reactant complex for abstraction by H from Al(N(CH3)2)3 in the gas phase, yielding Al(CH3NCH2)(N(CH3)2)2 and H2, doublet | r2SCAN-D4//ωB97X-D3(BJ) (remark: not checked against measurements) | enthalpy at 298 K relative to the separated reactants: -135.0 kJ/mol
reactant complex (RC) of the protolysis Rh(OH)2Cl(g) + H2O(g) → Rh(OH)3(g) + HCl(g), singlet | ωB97M-V//ωB97X-D3(BJ) (remark: not checked against measurements) | enthalpy at 298 K relative to the separated reactants: -69.9 kJ/mol
the reactant complex of the gas-phase oxidative addition IrCl3 + Si2H6 → Ir(SiH3)2Cl3, triplet | PBE0-D3(BJ)//ωB97X-D3(BJ) (remark: not checked against measurements; strong spin-orbit coupling is left out) | enthalpy at 298 K relative to the separated reactants: -138.5 kJ/mol
intermediate of the gas-phase oxidative addition Ru(CH3)Cp(CO) + CH4 → RuH(CH3)2Cp(CO), singlet, with both the old and the new bonds | r2SCAN-D4//ωB97X-D3(BJ) (remark: not checked against measurements) | enthalpy at 298 K relative to the separated reactants: -21.7 kJ/mol
reactant complex (RC) of the protolysis Ta(CH3O)I4(g) + CH3OH(g) → Ta(CH3O)2I3(g) + HI(g), singlet | PW6B95-D3(BJ)//ωB97X-D3(BJ) (remark: not checked against measurements) | enthalpy at 298 K relative to the separated reactants: -83.8 kJ/mol
reactant complex of the gas-phase abstraction Cu(P(CH3)3)(acac) + CH3 → Cu(P(CH2)(CH3)2)(acac) + CH4, doublet; acac: acetylacetonate | PBE0-D3(BJ)//ωB97X-D3(BJ) (remark: not checked against measurements) | enthalpy at 298 K relative to the separated reactants: -64.6 kJ/mol
reactant complex (RC) of the protolysis Hf(CH3O)4(g) + CH3CH2OH(g) → Hf(CH3CH2O)(CH3O)3(g) + CH3OH(g), singlet | PW6B95-D3(BJ)//ωB97X-D3(BJ) (remark: not checked against measurements) | enthalpy at 298 K relative to the separated reactants: -49.6 kJ/mol
Ta(CH3)3Cl2·CH3C(O)OH adduct preceding gas-phase protolysis to Ta(CH3C(O)O)(CH3)3Cl and HCl, singlet | PBE0-D3(BJ)//ωB97X-D3(BJ) (remark: not checked against measurements) | enthalpy at 298 K relative to the separated reactants: -38.4 kJ/mol
intermediate of the gas-phase ligand exchange MoCp2Cl2 + AlH3 → MoHCpCl2 + AlH2Cp, singlet, with both the old and the new bonds | ωB97M-V//ωB97X-D3(BJ) (remark: not checked against measurements) | enthalpy at 298 K relative to the separated reactants: 6.5 kJ/mol
reactant complex for gas-phase abstraction from Nb(CH3)3Cl2 by OH to give Nb(CH2)(CH3)2Cl2 and H2O, doublet | ωB97M-V//ωB97X-D3(BJ) (remark: not checked against measurements) | enthalpy at 298 K relative to the separated reactants: -54.2 kJ/mol
reactant complex (RC) of the protolysis AlCl3(g) + HBr(g) → AlBrCl2(g) + HCl(g), singlet | ωB97M-V//ωB97X-D3(BJ) (remark: not checked against measurements) | enthalpy at 298 K relative to the separated reactants: -34.1 kJ/mol
reactant complex of the gas-phase insertion Mo((CH3)3CN)2Cl2 + SiF2 → Mo((CH3)3CN)2(SiClF2)Cl, singlet | ωB97M-V//ωB97X-D3(BJ) (remark: not checked against measurements) | enthalpy at 298 K relative to the separated reactants: -28.2 kJ/mol
reactant complex of the gas-phase ligand exchange AlH(CH3CH(CH3)O)(CH3) + AlH3 → AlH2(CH3CH(CH3)O) + AlH2(CH3), singlet | r2SCAN-D4//ωB97X-D3(BJ) (remark: not checked against measurements) | enthalpy at 298 K relative to the separated reactants: -198.3 kJ/mol
intermediate minimum on the potential energy surface for the gas-phase oxidative addition RhCl(CO) + SiHCl3 → RhH(SiCl3)Cl(CO), triplet, with both the old and the new bonds | PBE0-D3(BJ)//ωB97X-D3(BJ) (remark: not checked against measurements) | enthalpy at 298 K relative to the separated reactants: -40.7 kJ/mol
product complex of the vapor-phase ligand redistribution MoBr4 + AlI3 → MoBr3I + AlBrI2, triplet | PW6B95-D3(BJ)//ωB97X-D3(BJ) (remark: not checked against measurements) | enthalpy at 298 K relative to the separated reactants: -90.6 kJ/mol
reactant-side complex (gas-phase insertion, MoCl5 + GeH2 → Mo(GeH2Cl)Cl4), doublet | PW6B95-D3(BJ)//ωB97X-D3(BJ) (remark: not checked against measurements) | enthalpy at 298 K relative to the separated reactants: -127.3 kJ/mol
reactant complex of the gas-phase protolysis CuI + HN(CH3)2 → Cu(N(CH3)2) + HI, singlet | ωB97M-V//ωB97X-D3(BJ) (remark: not checked against measurements) | enthalpy at 298 K relative to the separated reactants: -155.4 kJ/mol
intermediate in the homogeneous gas-phase conversion of W(NH2)2Cl4 and NH3 into W(NH2)3Cl3 and HCl via protolysis, singlet, whose only reacting bonds are the old H-N and the new W-N | PW6B95-D3(BJ)//ωB97X-D3(BJ) (remark: not checked against measurements) | enthalpy at 298 K relative to the separated reactants: -18.2 kJ/mol
reactant complex of the gas-phase abstraction Ru(cod)(CO)3 + OH → Ru(cyclo[CH2CH2CHCHCH2CHCHCH])(CO)3 + H2O, doublet; cod: 1,5-cyclooctadiene | PBE0-D3(BJ)//ωB97X-D3(BJ) (remark: not checked against measurements) | enthalpy at 298 K relative to the separated reactants: -119.5 kJ/mol
the reactant complex of the gas-phase oxidative addition Ru(CH3)Cp(CO) + HBr → RuH(CH3)CpBr(CO), singlet | PBE0-D3(BJ)//ωB97X-D3(BJ) (remark: not checked against measurements) | enthalpy at 298 K relative to the separated reactants: -59.7 kJ/mol
intermediate of the gas-phase silylation Ta(N(CH3)2)5 + SiH2Cl2 → Ta(N(CH3)2)4(SiHCl2) + HN(CH3)2, singlet, whose only reacting bonds are the old Ta-N and the new H-N | r2SCAN-D4//ωB97X-D3(BJ) (remark: not checked against measurements) | enthalpy at 298 K relative to the separated reactants: 54.0 kJ/mol
the reactant complex of the gas-phase protolysis Ti(CH3)Cl3 + H2O2 → Ti(CH3)(OOH)Cl2 + HCl, singlet | r2SCAN-D4//ωB97X-D3(BJ) (remark: not checked against measurements) | enthalpy at 298 K relative to the separated reactants: -40.7 kJ/mol
reactant complex of the gas-phase ligand exchange MoHCp(CO)3 + Zn(C2H5)2 → Mo(C2H5)Cp(CO)3 + ZnH(C2H5), singlet | r2SCAN-D4//ωB97X-D3(BJ) (remark: not checked against measurements) | enthalpy at 298 K relative to the separated reactants: -23.6 kJ/mol
the reactant complex of the gas-phase ligand exchange TaF5 + Ga(CH3)3 → Ta(CH3)F4 + Ga(CH3)2F, singlet | PW6B95-D3(BJ)//ωB97X-D3(BJ) (remark: not checked against measurements) | enthalpy at 298 K relative to the separated reactants: -28.8 kJ/mol
the product complex of the gas-phase ligand exchange Nb(N(CH3)2)5 + Al(CH3)3 → Nb(N(CH3)2)4(CH3) + Al(N(CH3)2)(CH3)2, singlet | r2SCAN-D4//ωB97X-D3(BJ) (remark: not checked against measurements) | enthalpy at 298 K relative to the separated reactants: -70.6 kJ/mol
reactant-side complex (gas-phase ligand exchange, Rh(CH2CHCH2)3 + Zn(C2H5)2 → Rh(CH2CHCH2)2(C2H5) + Zn(CH2CHCH2)(C2H5)), singlet | PW6B95-D3(BJ)//ωB97X-D3(BJ) (remark: not checked against measurements) | enthalpy at 298 K relative to the separated reactants: -22.6 kJ/mol
post-reaction complex of the gas-phase protolysis Hf(N(CH3)2)4 + HI → Hf(N(CH3)2)3I + HN(CH3)2, singlet | PBE0-D3(BJ)//ωB97X-D3(BJ) (remark: not checked against measurements) | enthalpy at 298 K relative to the separated reactants: -175.6 kJ/mol
reactant complex (RC) of the protolysis GaF3(g) + HBr(g) → GaBrF2(g) + HF(g), singlet | PBE0-D3(BJ)//ωB97X-D3(BJ) (remark: not checked against measurements) | enthalpy at 298 K relative to the separated reactants: -45.9 kJ/mol
intermediate in the gas-phase ligand metathesis PtF6 + SiCl4 → PtClF5 + SiCl3F, triplet, whose only reacting bonds are the old Pt-F and the new Si-F | PBE0-D3(BJ)//ωB97X-D3(BJ) (remark: not checked against measurements; strong spin-orbit coupling is left out) | enthalpy at 298 K relative to the separated reactants: -57.0 kJ/mol
reactant complex of the gas-phase protolysis Ru(Me-amd)2(CO)2 + N2H4 → Ru(Me-amd)(NH2NH)(CO)2 + HMe-amd, singlet; HMe-amd: N,N'-dimethylacetamidine, Me-amd: N,N'-dimethylacetamidinate | PBE0-D3(BJ)//ωB97X-D3(BJ) (remark: not checked against measurements) | enthalpy at 298 K relative to the separated reactants: -31.5 kJ/mol
the reactant complex of the gas-phase oxidative addition Rh(MeCp) + HBr → RhH(MeCp)Br, triplet | ωB97M-V//ωB97X-D3(BJ) (remark: not checked against measurements) | enthalpy at 298 K relative to the separated reactants: -55.2 kJ/mol
reactant complex for protolysis of Pt(acac)2 by (CH3)3CNH2 in the gas phase, releasing Hacac and leaving Pt((CH3)3CNH)(acac), singlet; Hacac: acetylacetone (enol), acac: acetylacetonate | ωB97M-V//ωB97X-D3(BJ) (remark: not checked against measurements) | enthalpy at 298 K relative to the separated reactants: -33.5 kJ/mol